Simulation summary

Pb (space group Fm-3m), cleavage on the (111) plane, cut between atomic planes 2.88 Å apart by r2SCAN (remark: not checked against measurements) => work of cleavage into two relaxed (1×1) surfaces 0.588 J/m2, sum of the unrelaxed surface energies of the two cleavage faces (γ1 + γ2) 0.662 J/m2, theoretical cohesive strength for rigid-block separation 3.95 GPa, opening displacement at peak traction 0.65 Å, ideal work of separation per severed bond (no relaxation) 0.15 eV